DFT results

LiFeTi2O6 in R3
functional: DFT-PBEsol
remark: not the ground state
lowest optical phonon at the zone centre (negative if imaginary): 201.2 cm⁻¹

CsO₄Rb₂V in No. 121, at 2.5 GPa
functional: DFT-r2SCAN
lowest optical phonon at the zone centre (negative if imaginary): 38.44 cm⁻¹
mean electronic relative permittivity: 2.873
long-wavelength refractive index (mean over directions): 1.695
birefringence (extraordinary less ordinary index): 0.004

AgF₅KORbTi in No. 44
functional: DFT-PBEsol
lowest optical phonon at the zone centre (negative if imaginary): -63.47 cm⁻¹
mean electronic relative permittivity: 2.867
long-wavelength refractive index (mean over directions): 1.693

Pt₃S₈Zr in No. 164, on the lattice of Hf3ZrS8
functional: BEEF-vdW
lowest optical phonon at the zone centre (negative if imaginary): -103.2 cm⁻¹

delafossite YCuO2 in R-3m, +1% biaxial strain in the (11-20) plane
functional: DFT-r2SCAN
lowest optical phonon at the zone centre (negative if imaginary): 126.5 cm⁻¹
mean electronic relative permittivity: 4.605
long-wavelength refractive index (mean over directions): 2.146

wurtzite AlN in No. 186
functional: DFT-PBEsol
lowest optical phonon at the zone centre (negative if imaginary): 235.4 cm⁻¹
mean lattice thermal conductivity at 300 K: 315.1 W/(m K)
lattice thermal conductivity across the c axis at 300 K: 326.6 W/(m K)
lattice thermal conductivity along the c axis at 300 K: 292.1 W/(m K)
mean lattice thermal conductivity at 300 K with a single isotope of each element: 315.5 W/(m K)
experiment: thermal conductivity = 2.85 W/(cm K) (2H), thermal conductivity = 260 W/(m K) (wurtzite), thermal conductivity = 260 W/(m K) (substrate ceramic)

Br₂ClY in No. 12, +1.5% biaxial strain in the (001) plane
functional: r2SCAN+D3(BJ)
lowest optical phonon at the zone centre (negative if imaginary): 40.39 cm⁻¹

ordered PbGe₀.₅Sn₀.₅ in No. 25
functional: DFT (LDA)
lowest optical phonon at the zone centre (negative if imaginary): 22.60 cm⁻¹

Ni2GeO4 in Fd-3m, at 4 GPa
functional: DFT-r2SCAN
lowest optical phonon at the zone centre (negative if imaginary): 170.8 cm⁻¹

CoRh₄Ti₅ in No. 123
functional: DFT-r2SCAN
lowest optical phonon at the zone centre (negative if imaginary): 53.65 cm⁻¹

F₆LiRbZn in No. 149
functional: DFT-r2SCAN
remark: doubtful: a missing or small moment may come from starting with too little spin, or none
lowest optical phonon at the zone centre (negative if imaginary): 63.53 cm⁻¹

Ba6SrCa2Zn3 in Cmm2, +3% biaxial strain in the (001) plane, other dimensions held
functional: DFT-PBEsol
lowest optical phonon at the zone centre (negative if imaginary): 35.28 cm⁻¹

Bi₂InP₂Tl₃ in No. 5
functional: DFT-PBEsol
remark: doubtful: differences from other cells or methods may come from unequal k-meshes, smearings or other settings
lowest optical phonon at the zone centre (negative if imaginary): 13.50 cm⁻¹

GeMgP₂ in No. 122, +2.4% uniaxial strain along [001]
functional: DFT-PBEsol
lowest optical phonon at the zone centre (negative if imaginary): 98.68 cm⁻¹
mean electronic relative permittivity: 9.803
long-wavelength refractive index (mean over directions): 3.131

CaPd₂Zr in No. 123
functional: HSE12
lowest optical phonon at the zone centre (negative if imaginary): 89.50 cm⁻¹

ordered Cd₀.₂₅Hg₀.₅Zn₀.₂₅Te in No. 25
functional: DFT-r2SCAN
lowest optical phonon at the zone centre (negative if imaginary): 22.66 cm⁻¹